First-principles data

TlRb2As2Cl9 [P-3m1, #164], S_Cl defect | r²SCAN+rVV10 | room-temperature linewidth of the acceptor emission band 0.46 eV
FeKGe3O8 [P-1, #2] | r²SCAN+U | rigidity modulus 18 GPa | Young's modulus E 47 GPa
InY2CsSe4 [Pm, #6] | DFT-r2SCAN | magnetization M 0.00 μB/atom
AlCa2LiSi2 [Pmc2_1, #26] | DFT-r2SCAN | V/N 20.8 Å3/atom